Computed values

Compound & Space group & Theory & Result \\
\hline
Ag$_{5}$PdZn$_{6}$ & Immm, no. 71 & DFT (r2SCAN) & (ρλ)_max (worst transport axis) 10.2 ×10⁻¹⁶ Ω m² \\
GaInMg$_{14}$ & P4/mmm, no. 123 & DFT (r2SCAN) & (ρλ)_max (worst transport axis) 10.6 ×10⁻¹⁶ Ω m² \\
CeCuSn & P6$_{3}$mc, no. 186 & DFT (r2SCAN) & (ρλ)_max (worst transport axis) 686 ×10⁻¹⁶ Ω m² \\
BaIn$_{6}$Sr$_{5}$ & Cmmm, no. 65 & DFT (r2SCAN) & (ρλ)_max (worst transport axis) 29.9 ×10⁻¹⁶ Ω m² \\
IrSiY$_{2}$ & Amm2, no. 38 & DFT (r2SCAN) & (ρλ)_max (worst transport axis) 57.7 ×10⁻¹⁶ Ω m² \\
Ba$_{2}$Ga$_{5}$Pt & Cmcm, no. 63 & DFT (r2SCAN) & (ρλ)_max (worst transport axis) 64.0 ×10⁻¹⁶ Ω m² \\
tetragonal CeRhGe3 & #107 & DFT (r2SCAN) & (ρλ)_max (worst transport axis) 30.4 ×10⁻¹⁶ Ω m² \\
Ge$_{2}$LaRh$_{2}$ & I4/mmm, no. 139 & DFT (r2SCAN) & (ρλ)_max (worst transport axis) 23.1 ×10⁻¹⁶ Ω m² \\
Ag$_{3}$In$_{4}$SnSr$_{2}$ & P$\bar{4}$m2, no. 115 & DFT (r2SCAN) & (ρλ)_max (worst transport axis) 27.4 ×10⁻¹⁶ Ω m² \\
Bi$_{3}$MgRh$_{4}$Sr$_{2}$ & P$\bar{4}$m2, no. 115 & DFT (r2SCAN) & (ρλ)_max (worst transport axis) 28.6 ×10⁻¹⁶ Ω m² \\
Ni$_{9}$Zn$_{2}$Zr & P4/mmm, no. 123 & DFT (r2SCAN) & (ρλ)_max (worst transport axis) 34.3 ×10⁻¹⁶ Ω m²; spin polarization of the current 9 % \\
Hf2CuB2 & Cmmm & DFT (r2SCAN) & (ρλ)_max (worst transport axis) 16.5 ×10⁻¹⁶ Ω m² \\
Cu$_{3}$MgZn$_{3}$ & P6$_{3}$/m, no. 176 & DFT (r2SCAN) & (ρλ)_max (worst transport axis) 11.4 ×10⁻¹⁶ Ω m² \\
BPd$_{6}$SnSr$_{2}$ & R$\bar{3}$m, no. 166 & DFT (r2SCAN) & (ρλ)_max (worst transport axis) 23.9 ×10⁻¹⁶ Ω m² \\
Al$_{2}$CuY$_{3}$ & P4/mmm, no. 123 & DFT (r2SCAN) & (ρλ)_max (worst transport axis) 20.6 ×10⁻¹⁶ Ω m² \\
Mg$_{3}$RhY$_{4}$ & P4/mmm, no. 123 & DFT (r2SCAN) & (ρλ)_max (worst transport axis) 23.2 ×10⁻¹⁶ Ω m² \\
Al$_{4}$CuPd$_{3}$Y$_{2}$ & P$\bar{4}$m2, no. 115 & DFT (r2SCAN) & (ρλ)_max (worst transport axis) 16.2 ×10⁻¹⁶ Ω m² \\
IrV$_{9}$ & C2/m, no. 12 & DFT (r2SCAN) & (ρλ)_max (worst transport axis) 8.35 ×10⁻¹⁶ Ω m² \\
AuSeSn & Pnma, no. 62 & r²SCAN+rVV10 & (ρλ)_max (worst transport axis) 62.0 ×10⁻¹⁶ Ω m² \\
BiC$_{2}$InTi$_{4}$ & P$\bar{6}$m2, no. 187 & DFT (r2SCAN) & (ρλ)_max (worst transport axis) 103 ×10⁻¹⁶ Ω m² \\
CuRhZr$_{4}$ & P4/mmm, no. 123 & DFT (r2SCAN) & (ρλ)_max (worst transport axis) 27.2 ×10⁻¹⁶ Ω m² \\
C$_{3}$HfZr$_{2}$ & C2/m, no. 12 & DFT (r2SCAN) & (ρλ)_max (worst transport axis) 31.6 ×10⁻¹⁶ Ω m² \\
LaY3Mg6 & P21/m & DFT (r2SCAN) & (ρλ)_max (worst transport axis) 34.9 ×10⁻¹⁶ Ω m²; spin polarization of the current 3 % \\
ScIrSi3 & I4mm & DFT (r2SCAN) & (ρλ)_max (worst transport axis) 20.4 ×10⁻¹⁶ Ω m² \\
Ga$_{6}$LaRh$_{4}$ & P$\bar{6}$m2, no. 187 & DFT (r2SCAN) & (ρλ)_max (worst transport axis) 27.1 ×10⁻¹⁶ Ω m² \\
Hf6PdSb2 & P-62m & DFT (r2SCAN) & (ρλ)_max (worst transport axis) 90.1 ×10⁻¹⁶ Ω m² \\
Co$_{2}$GaNb$_{2}$ & Immm, no. 71 & DFT (r2SCAN) & (ρλ)_max (worst transport axis) 11.0 ×10⁻¹⁶ Ω m² \\
Ca$_{2}$IrSr & Pnma, no. 62 & DFT (r2SCAN) & (ρλ)_max (worst transport axis) 47.4 ×10⁻¹⁶ Ω m² \\
HgPb$_{2}$Y & P4/mmm, no. 123 & DFT (r2SCAN) & (ρλ)_max (worst transport axis) 14.1 ×10⁻¹⁶ Ω m² \\
GaNV$_{3}$ & Cmcm, no. 63 & DFT (r2SCAN) & (ρλ)_max (worst transport axis) 33.0 ×10⁻¹⁶ Ω m² \\
Ir$_{2}$PdSc$_{3}$Sn$_{3}$ & P$\bar{6}$2m, no. 189 & DFT (r2SCAN) & (ρλ)_max (worst transport axis) 83.9 ×10⁻¹⁶ Ω m² \\
AsCTa$_{2}$ & R3m, no. 160 & DFT (r2SCAN) & (ρλ)_max (worst transport axis) 10.8 ×10⁻¹⁶ Ω m² \\